| crystal | system | method | remark | E$_{seg}$ relative to the slab center (negative favors segregation) [eV per Gd] |
|---|---|---|---|---|
| unsupported (001) nanosheet comprising 6 cationic layers of m-ZrO$_2$ (P21/c) | 2 Gd_Zr and 1 V_O in a bare 2×1 cell of 54 Å², dopants in the first subsurface cation layer | r2SCAN+rVV10 | this method missed its lab check; includes a lasting rearrangement of the host; includes the doped film's leaving its phase with the dopants in the middle | -0.244 |